{"formula": "A15 Ti3Ir", "sg": "Pm-3n", "case": "+1.5% uniaxial strain along [110]", "xc": "PBEsol", "E_strained − E_unstrained [meV/atom]": -0.589, "uniaxial normal stress (compression negative) [GPa]": 0.446}
{"formula": "Y8Pd", "sg": "P-62m", "case": "-1.6% biaxial strain in the (0001) plane", "xc": "MEAM (force field)", "E_strained − E_unstrained [meV/atom]": 4.113, "mean in-plane stress (negative in compression) [GPa]": -1.333}
{"formula": "C4H8N2O4", "sg": "C2/m", "case": "+2.4% shear strain between [100] and [010]", "xc": "rVV10", "E_strained − E_unstrained [meV/atom]": 0.194, "shear stress [GPa]": 0.276}
{"formula": "C4H9N", "sg": "P21/c", "case": "+6.75% shear strain between [100] and [010]", "xc": "r2SCAN+D3(BJ)", "E_strained − E_unstrained [meV/atom]": 0.679, "shear stress [GPa]": 0.395}
{"formula": "Ni2Si", "sg": "Pnma", "case": "-1.5% biaxial strain in the (100) plane", "xc": "r2SCAN+rVV10", "remark": "doubtful", "E_strained − E_unstrained [meV/atom]": 5.008}
{"formula": "La3TaS7", "sg": "Cmcm", "case": "+1% biaxial strain in the (001) plane", "xc": "PBEsol", "E_strained − E_unstrained [meV/atom]": 1.791, "mean in-plane stress (negative in compression) [GPa]": 1.435}
{"formula": "intermetallic Ti4MoCu3", "sg": "P4/mmm", "case": "uniaxial strain ∥ [100]: -2.4%, transverse dimensions constant", "xc": "MACE-MPA-0 (machine-learned potential)", "E_strained − E_unstrained [meV/atom]": 4.871, "uniaxial normal stress (compression negative) [GPa]": -4.357}
{"formula": "MgIn2", "sg": "I4/mmm", "case": "+1.5% uniaxial strain along [110]", "xc": "MACE-MPA-0 (machine-learned potential)", "E_strained − E_unstrained [meV/atom]": 0.374, "uniaxial normal stress (compression negative) [GPa]": 0.320}
{"formula": "AgCuAu3Sn3", "sg": "P3m1", "case": "+1.5% biaxial strain in the (10-10) plane", "xc": "PBEsol", "remark": "doubtful", "E_strained − E_unstrained [meV/atom]": 1.755}
{"formula": "cadmium tin oxide CdSnO2", "sg": "Pmn21", "case": "under uniaxial strain of +0.75% in the [010] direction", "xc": "r2SCAN+rVV10", "E_strained − E_unstrained [meV/atom]": 0.010, "uniaxial normal stress (compression negative) [GPa]": 0.301}
{"formula": "barium titanium oxide Ba3Ti2O7", "sg": "Imm2", "case": "-1% (010) biaxial strain", "xc": "PBEsol", "E_strained − E_unstrained [meV/atom]": 2.211, "mean in-plane stress (negative in compression) [GPa]": -2.397}
{"formula": "SiO2", "sg": "P6322", "case": "under uniaxial strain of -2% in the [1-100] direction", "xc": "r2SCAN", "E_strained − E_unstrained [meV/atom]": 1.776, "uniaxial normal stress (compression negative) [GPa]": -1.390}
{"formula": "intermetallic Pd2Pt2Al", "sg": "I4/mmm", "case": "under uniaxial strain of +2% in the [100] direction", "xc": "MACE-MPA-0 (machine-learned potential)", "E_strained − E_unstrained [meV/atom]": 2.262, "uniaxial normal stress (compression negative) [GPa]": 2.257}
{"formula": "SrPtCuGa2", "sg": "P4/nmm", "case": "+1% biaxial strain in the (001) plane", "xc": "r2SCAN", "E_strained − E_unstrained [meV/atom]": 0.835, "mean in-plane stress (negative in compression) [GPa]": 0.626}
{"formula": "Ag6SeO6", "sg": "R-3", "case": "+2% (11-20) biaxial strain, out-of-plane dimension fixed", "xc": "r2SCAN", "E_strained − E_unstrained [meV/atom]": 4.725, "mean in-plane stress (negative in compression) [GPa]": 2.973}
{"formula": "MgHg5SeTe5", "sg": "P3m1", "case": "under uniaxial strain of -1.5% in the [1-100] direction", "xc": "PET-OMAD-S+D3(BJ) (machine-learned potential)", "E_strained − E_unstrained [meV/atom]": 0.632, "uniaxial normal stress (compression negative) [GPa]": -0.422}
{"formula": "gold bismuth telluride AuBiTe", "sg": "C2/c", "case": "+2.4% (001) biaxial strain, out-of-plane dimension fixed", "xc": "PBEsol", "remark": "doubtful: it relaxed to a cell whose proportions differ from the given one's by over 8%", "E_strained − E_unstrained [meV/atom]": 10.24, "mean in-plane stress (negative in compression) [GPa]": 2.296}
{"formula": "intermetallic Co3Pd4Ni", "sg": "Pmm2", "case": "under uniaxial strain of +1% in the [010] direction", "xc": "PET-OMat-S (machine-learned potential)", "E_strained − E_unstrained [meV/atom]": 0.892, "uniaxial normal stress (compression negative) [GPa]": 2.138}
{"formula": "C15 ZrCr2", "case": "+1.5% (111) biaxial strain", "xc": "PET-OMAD-S (machine-learned potential)", "E_strained − E_unstrained [meV/atom]": 2.944, "mean in-plane stress (negative in compression) [GPa]": 2.151}
{"formula": "intermetallic FeCoPtNi", "sg": "P2/m", "case": "+2% (100) biaxial strain", "xc": "PBEsol", "remark": "doubtful", "E_strained − E_unstrained [meV/atom]": 12.70}
{"formula": "nickel aluminum phosphide Ni8Al2P", "sg": "Immm", "case": "uniaxial strain ∥ [100]: +2.4%, transverse dimensions constant", "xc": "MACE-MPA-0 (machine-learned potential)", "E_strained − E_unstrained [meV/atom]": 5.870, "uniaxial normal stress (compression negative) [GPa]": 6.584}
{"formula": "Cs2SiS3", "sg": "C2/m", "case": "under uniaxial strain of +2% in the [100] direction", "xc": "PET-OMat-S (machine-learned potential)", "E_strained − E_unstrained [meV/atom]": 0.902, "uniaxial normal stress (compression negative) [GPa]": 0.422}
{"formula": "Sn6Ge5Si5", "sg": "P3m1", "case": "-1% (0001) biaxial strain", "xc": "PET-OMat-S+D3(BJ) (machine-learned potential)", "E_strained − E_unstrained [meV/atom]": 1.840, "mean in-plane stress (negative in compression) [GPa]": -1.147}
{"formula": "titanium tin sulfide Ti4SnS10", "sg": "C2/m", "case": "+1.2% (001) biaxial strain", "xc": "rev-vdW-DF2", "E_strained − E_unstrained [meV/atom]": 1.393, "mean in-plane stress (negative in compression) [GPa]": 1.107}
{"formula": "palladium telluride PdTe5", "sg": "C2/m", "case": "-2% (001) biaxial strain", "xc": "PET-OMat-S (machine-learned potential)", "E_strained − E_unstrained [meV/atom]": 3.219, "mean in-plane stress (negative in compression) [GPa]": -0.865}
{"formula": "FeTi2Ga2", "sg": "P4/mbm", "case": "-1.5% biaxial strain in the (001) plane", "xc": "PBEsol", "remark": "doubtful", "E_strained − E_unstrained [meV/atom]": 5.350}
{"formula": "intermetallic MnFe6Co", "sg": "P4/mmm", "case": "under uniaxial strain of +1.5% in the [001] direction", "xc": "SevenNet-l3i5 (machine-learned potential)", "E_strained − E_unstrained [meV/atom]": 0.243, "uniaxial normal stress (compression negative) [GPa]": 0.422}
{"formula": "intermetallic Ta6V2Pd", "sg": "Immm", "case": "under uniaxial strain of +0.5% in the [010] direction", "xc": "SevenNet-0 (machine-learned potential)", "remark": "doubtful: it relaxed to a cell whose proportions differ from the given one's by over 8%", "E_strained − E_unstrained [meV/atom]": 0.084, "uniaxial normal stress (compression negative) [GPa]": 0.327}
{"formula": "W4S3Se5", "sg": "Pm", "case": "-1.6% (001) biaxial strain", "xc": "PET-MAD-S 1.6+D3(BJ) (machine-learned potential)", "E_strained − E_unstrained [meV/atom]": 8.343, "mean in-plane stress (negative in compression) [GPa]": -4.291}
{"formula": "intermetallic Cs3RbSn4Bi4", "sg": "Cm", "case": "under uniaxial strain of -3% in the [001] direction", "xc": "PET-OMat-S (machine-learned potential)", "E_strained − E_unstrained [meV/atom]": 2.003, "uniaxial normal stress (compression negative) [GPa]": -0.492}
{"formula": "InSb", "sg": "Cmcm", "case": "+1% biaxial strain in the (010) plane, other dimensions held", "xc": "PET-MAD-S 1.6 (machine-learned potential)", "E_strained − E_unstrained [meV/atom]": 1.447, "mean in-plane stress (negative in compression) [GPa]": 0.702}
{"formula": "IrCu2Ni", "sg": "I4/mmm", "case": "-1.6% biaxial strain in the (100) plane", "xc": "PET-OMat-S (machine-learned potential)", "E_strained − E_unstrained [meV/atom]": 3.119, "mean in-plane stress (negative in compression) [GPa]": -2.683}